Calculated properties

r2SCAN run on trigonal CsSrAsO3 in P3 finished: density = 4.53 g/cc, cohesive energy of the solid = 4.51 eV atom⁻¹